Computed values

According to HSE06, Cu2InAlS2Se2(100) surface in C2, #5 (film 5.5 angstroms in thickness) has an electron affinity of 3.3 eV.